First-principles data

Task: estimate the r2SCAN+rVV10 result for triclinic C11H10N2O6 in #2.
Answer: electron occupation of the 2p subshell per nitrogen atom 2.7 and mean energy of the filled nitrogen 2p states measured from the valence band edge -6.76 eV